Calculated properties

When the Pt$_\text{Si}$–Se$_\text{Si}$ center in diamond cubic Si [Fd$\bar{3}$m] (q = +1, S = 1/2, approximately C1 symmetry) is calculated with r2SCAN on HSE06 geometries (remark: sensitive to the k-mesh), the net spin on all the Pt atoms is 0.22 electrons, the net spin on all the Se atoms is 0.01 electrons and the net spin on all the Si atoms is 0.76 electrons.